## O vacancy in the vicinity of the a-In3GaZn2O8/a-Al2O3 interface, d = 3.2 Å from interface 2 into a-Al2O3, local coordination 3 × Al
TASK results
remark: one site in one model; one charge is only metastable; the same calculation in HSE06 missed its lab check
transition level above valence band of amorphous In3GaZn2O8 (+1/0): 2.31 eV

## V_O plus 2 N replacing 2 neighboring O, near the a-HfO2/a-In3GaZn2O8 heterointerface, in the amorphous HfO2, 0.1 Å away from interface 1
TASK results
remark: one site in one model; one charge is only metastable; the glass itself may hold the carrier; the defect moves or rebonds away from this site; includes a wider rearrangement of the stack; the same calculation in HSE06 missed its lab check
transition level above valence band of amorphous In3GaZn2O8 (+1/0): -0.21 eV